Mg2La (Fd-3m): theory against experiment

Band gap: experiment: 0 eV (C15, a metal, no gap) | calculated: LDA 0.00 eV; PBE 0.00 eV; r2SCAN 0.00 eV; optB88-vdW 0.00 eV; PBEsol+SOC 0.00 eV; SCAN 0.00 eV; HSE06 0.00 eV; PBEsol 0.00 eV